Within HSE06 ΔSCF on r2SCAN geometries, a vacancy of O in HfSiO4 (I41/amd) (charge 0, atom: O with 1 Si at 1.65 Å and 2 Hf at 2.12 to 2.22 Å, 2.4 Å from the defect) (remark: such values missed their lab check) is found to have a core-level O 1s binding-energy shift (relative to the perfect crystal) of 0.21 eV.
Within LAK ΔSCF on r2SCAN geometries, an O atom (neighbours Zn at 1.95 Å (which has 5 O), In at 2.10 Å (6 O), In at 2.10 Å (5 O); H at 2.25 Å; 2.25 Å from the defect) at an O vacancy holding one H (charge -1; as H on metal; the missing O was bonded to 3 In and 1 Zn; nearest metals Zn at 1.6 Å, In at 1.9 Å, In at 2.4 Å, In at 2.4 Å and Ga at 3.5 Å) in amorphous InGaZnO$_4$ (remark: not checked against measurements; a learned potential made the glass; metals trap two of the electrons, and in HSE06 such forms are almost never as stable as charge +1; without the cell's charged background, about 0.2 eV higher per unit of positive charge) is found to have a core-level O 1s binding-energy shift (relative to its element's mean in the defect-free film) of -0.99 eV.
An O atom (of a hydroxyl; neighbours Zn at 1.96 Å (which has 4 O), Zn at 2.03 Å (5 O), Zn at 2.07 Å (5 O); H at 1.017 Å; 1.02 Å from the defect) at interstitial H (charge +1; as a hydroxyl; nearest metals Zn at 2.2 Å, Zn at 2.4 Å, Zn at 2.5 Å, In at 2.6 Å and In at 2.7 Å) in amorphous In-Zn-O with In:Zn = 1:1 was studied in HSE06 ΔSCF on r2SCAN geometries (remark: a learned potential made the glass; includes a lasting rearrangement of the glass; without the cell's charged background, about 0.2 eV higher per unit of positive charge), where its core-level O 1s binding-energy shift (relative to its element's mean in the defect-free film) equals 1.33 eV.
Within r2SCAN ΔSCF, an O atom (of a hydroxyl; neighbours In at 2.16 Å (which has 6 O), Zn at 2.21 Å (5 O), In at 2.40 Å (5 O); H at 1.002 Å; 1.0 Å from the defect) at interstitial H (charge -1; as a hydroxyl; nearest metals In at 2.6 Å, In at 2.6 Å, Zn at 2.7 Å, In at 2.8 Å and In at 2.8 Å) in amorphous In-Ga-Zn-O (In:Ga:Zn = 4:1:1) (remark: a learned potential made the glass; metals trap two of the electrons, and in HSE06 such forms are almost never as stable as charge +1; without the cell's charged background, about 0.2 eV higher per unit of positive charge) is found to have a core-level O 1s binding-energy shift (relative to its element's mean in the defect-free film) of 0.43 eV.
Within r2SCAN ΔSCF, Bi on Ga's site in β-Ga2O3 (C2/m) (charge 0, on the Ga site with 6 O at 1.94 to 2.07 Å, atom: O with 3 Ga at 1.86 to 1.99 Å, 3.1 Å from the defect) (remark: such values missed their lab check) is found to have a core-level O 1s binding-energy shift (relative to the same site in the perfect crystal) of 0.26 eV, a core-level O 1s binding-energy shift (relative to the mean over O's sites in the perfect crystal) of 0.38 eV, an initial-state part of the O 1s shift (relative to the same site in the perfect crystal) of 0.41 eV and a final-state (screening) part of the O 1s shift (relative to the same site in the perfect crystal) of -0.15 eV.
An O atom (in C4H8O; bonded to C, and to Si of the surface) of reacted butanal (turned into C5H11O (with CH3 from the slab, on Si)) on α-cristobalite SiO$_2$(101) with OSiMe3 and OH coverages of 2.4 and 2.4 nm⁻² (coverage 0.61 per nm²) was studied in r2SCAN ΔSCF on r2SCAN+rVV10 geometries (remark: not checked against measurements; one of several forms of this termination; other products may be lower), where its core-level O 1s binding-energy shift (relative to O bonded to C in gaseous butanal) equals -1.71 eV, its initial-state part of the O 1s shift (relative to O bonded to C in gaseous butanal) equals -0.49 eV and its final-state (screening) part of the O 1s shift (relative to O bonded to C in gaseous butanal) equals -1.22 eV.
Within PBEsol ΔSCF on r2SCAN+rVV10 geometries, an O atom (bonded to C, and to Si of the surface) of intact adsorbed acetone on clean (100) surface of silicon with p(2×2) ordering of buckled dimers (coverage 0.85 per nm²) (remark: not checked against measurements) is found to have a core-level O 1s binding-energy shift (relative to O bonded to C in gaseous acetone) of -1.86 eV.
An O atom (neighbours Zn at 1.88 Å (which has 3 O), In at 2.10 Å (5 O), In at 2.17 Å (6 O); 2.61 Å from the defect) at interstitial H (charge -1; as H on metal; nearest metals In at 1.8 Å, In at 2.0 Å, Ga at 3.2 Å, In at 3.3 Å and Zn at 3.5 Å) in amorphous In-Ga-Zn oxide (In:Ga:Zn = 10:1:1) was studied in r2SCAN ΔSCF (remark: not checked against measurements; a learned potential made the glass; usually not the lowest form at this charge; without the cell's charged background, about 0.2 eV higher per unit of positive charge), where its core-level O 1s binding-energy shift (relative to its element's mean in the defect-free film) equals -0.58 eV.
Within PBEsol ΔSCF on r2SCAN geometries, an O atom (bonded to 1 H at 0.97 Å, 1 Ti at 2.00 Å and 1 Hf at 2.39 Å; bonded to the added H; 2.1 Å into the amorphous HfO2 from the electrode's outer plane) at interstitial H (2.4 Å into the amorphous HfO2 from the electrode's outer plane) in a stack of amorphous HfO2 between TiN(001) electrodes with 5.2 more O per nm² (remark: atoms' shifts narrowly missed their lab check; one small model of the interface; the stack has a lower, rebuilt form; the shift's zero is unsure by a few tenths of an eV) is found to have a core-level O 1s binding-energy shift (relative to the mean line 3 to 5.5 Å from the metal in the amorphous HfO2 without the defect) of 0.93 eV, an initial-state part of the O 1s shift (relative to the mean line 3 to 5.5 Å from the metal in the amorphous HfO2 without the defect) of 0.77 eV and a final-state (screening) part of the O 1s shift (relative to the mean line 3 to 5.5 Å from the metal in the amorphous HfO2 without the defect) of 0.16 eV.
An O atom (in C13H17HfO; bonded to C and Hf, and to Hf of the surface) of the adsorbed product of the step O-H* + Hf(MeCp)2Me(OMe) → O-Hf(MeCp)2(OMe)* + CH4 on hydroxylated m-HfO$_2$($\bar{1}$11) slab with 2.3 singly coordinated and 2.3 bridge-bonded OH groups per nm² of surface (coverage 0.76 per nm²) was studied in PBEsol ΔSCF on r2SCAN+rVV10 geometries (remark: not checked against measurements; the product may have lower forms), where its core-level O 1s binding-energy shift (relative to O bonded to C and Hf in gaseous Hf(MeCp)2Me(OMe)) equals 0.35 eV.
An O atom (bonded to 1 Si at 1.66 Å and 1 Hf at 1.99 Å with an angle of 130°; 2.7 Å from the defect's centre; 2.6 Å into the amorphous SiO2 from the SiO2/HfO2 interface nearest the channel's lower face) at an O vacancy (charge 0; 2.2 Å into the amorphous SiO2 from the Si/SiO2 interface at the channel's lower face) in a stack of HfO$_2$/SiO$_2$/Si(001) was studied in PBEsol ΔSCF on HSE06 geometries (remark: atoms' shifts narrowly missed their lab check; one small model of the interface), where its core-level O 1s binding-energy shift (relative to the same atom without the defect) equals -0.23 eV, its initial-state part of the O 1s shift (relative to the same atom without the defect) equals -0.05 eV and its final-state (screening) part of the O 1s shift (relative to the same atom without the defect) equals -0.18 eV.
Within r2SCAN ΔSCF on HSE06 geometries, an O atom (bonded to 2 Si at 1.63 Å with an angle of 130°; 5.9 Å into the amorphous SiO2 from the interface) in a stack of amorphous Hf$_{0.5}$Zr$_{0.5}$O$_2$ film on amorphous SiO$_2$ (remark: atoms' shifts narrowly missed their lab check; one small model of the interface; includes this model's interface dipole) is found to have a core-level O 1s binding-energy shift (relative to the mean line inside the amorphous Hf0.5Zr0.5O2) of 2.07 eV.